Calculated properties

Formula	System	Theory	⁶⁹Ga quadrupolar coupling constant C_Q [MHz]	N↑ − N↓ in the atom's Voronoi cell [electrons]
GaN (gallium nitride)	pair made of boron replacing gallium and lithium replacing gallium, charge -1, spin 1/2, about C1 symmetry, nucleus: Ga with 4 N at 1.93 to 2.01 Å, 2.01 Å from the atom with the most spin	PBEsol on HSE06 geometries	16.3	-0.004
monoclinic Ga2O3	pair made of lithium replacing gallium and an oxygen vacancy, charge +1, spin 1/2, on the Ga site with 4 O at a mean 1.84 Å and the O site with 3 Ga at a mean 1.91 Å, about C1 symmetry, nucleus: Ga with 4 O at 1.83 to 1.86 Å, 3.32 Å from the atom with the most spin	DD-PBE0 on HSE06 geometries	16.7	-0.002